FeSi-type OsSi (space group P2_13, #198), (100) surface; DFT (r2SCAN); surface energy: 2.4 J/m²
AlReSc (space group Cmcm, #63), (010) surface; DFT (r2SCAN); surface energy: 1.9 J/m²
MgBi4O8 (space group P-1, #2), (01-1) surface; DFT (r2SCAN) (remark: may be polar); surface energy: 0.6 J/m²
Ti8Al7CuN16 (space group P-1, #2), (10-3) surface; DFT (r2SCAN); surface energy: 1.4 J/m²
TaTe5 (space group Cmcm, #63), (010) surface; r²SCAN+D4; surface energy: 0.1 J/m²
Hf3LiN4 (space group Pm-3m, #221), (100) surface; DFT (r2SCAN); surface energy: 1.5 J/m²
SnIn2Br6 (space group R3, #146), (01-12) surface; r²SCAN+rVV10; surface energy: 0.2 J/m²
Hf15WO32 (space group P1), (1-11) surface; DFT (r2SCAN); surface energy: 1.7 J/m²
Cu3SbTe4 (space group I-42m, #121), (111) surface; DFT (r2SCAN); surface energy: 0.3 J/m²
Hf15NiO32 (space group P1, #1), (-311) surface, NM calculation; DFT (r2SCAN); surface energy: 1.4 J/m²
In3Ag2K (space group P6/mmm, #191), (11-21) surface; DFT (r2SCAN) (remark: perhaps lowered by a distortion); surface energy: 0.5 J/m²
Nb48Si15Sb (space group P1, #1), (1-10) surface; DFT (r2SCAN); surface energy: 2.1 J/m²
Rb8KNa15Sb8Se32 (space group I-4), (101) surface; DFT (r2SCAN) (remark: may be polar); surface energy: 0.3 J/m²
KCr4O8 (space group I4/m), (100) surface; DFT (r2SCAN); surface energy: 0.9 J/m²
Hf2Ni3Al5 (space group Cmc21), (021) surface, no spin; DFT (r2SCAN); surface energy: 2.0 J/m²
skutterudite Ir2Sn3Te3, (0001) surface; r²SCAN+rVV10; surface energy: 1.2 J/m²
Pr2HoSi2 (space group P4/mbm), (102) surface; DFT (r2SCAN); surface energy: 1.3 J/m²
CrP3O9 (space group P-6c2), (10-12) surface; r²SCAN+U (remark: may be polar); surface energy: 0.9 J/m²
Cr4Mo5 (space group I4/mmm, #139), (110) surface, NM calculation; DFT (LDA); surface energy: 3.1 J/m²
SrI2-type CaCl2, (111) surface; DFT (r2SCAN); surface energy: 0.3 J/m²
SnMgCu2Te4 (space group I-42m, #121), (001) surface; DFT (r2SCAN); surface energy: 0.3 J/m²
tetragonal V5Si3, (101) surface; DFT (r2SCAN); surface energy: 2.8 J/m²
MgAg2SiTe4 (space group I-42m, #121), (001) surface; r²SCAN+rVV10; surface energy: 0.3 J/m²
CdPr3N (space group Pm-3m, #221), (210) surface; DFT (r2SCAN) (remark: perhaps lowered by a distortion); surface energy: 1.0 J/m²
SrTa2O6 (space group Pnma), (010) surface; r²SCAN+rVV10; surface energy: 1.3 J/m²
Ir2La3 (space group R-3, #148), (10-11) surface; DFT (r2SCAN); surface energy: 0.8 J/m²
ordered Mg0.5Hg0.5Se (space group I-42d, #122), (102) surface; r²SCAN+rVV10; surface energy: 0.5 J/m²
CuSc3O (space group Cmcm, #63), (010) surface; DFT (r2SCAN); surface energy: 1.5 J/m²
SnBiSe2Br (space group C2/m, #12), (310) surface; r²SCAN+rVV10; surface energy: 0.3 J/m²
Ni27ScSi26 (space group Pm-3m, #221), (110) surface, NM calculation; DFT (r2SCAN) (remark: perhaps lowered by a distortion); surface energy: 0.6 J/m²
Ge3As2Te6 (space group R-3m, #166), (0001) surface; r²SCAN+rVV10; surface energy: 0.2 J/m²
K6PdSi2 (space group R-3m), (10-11) surface; DFT (r2SCAN) (remark: perhaps lowered by a distortion); surface energy: 0.2 J/m²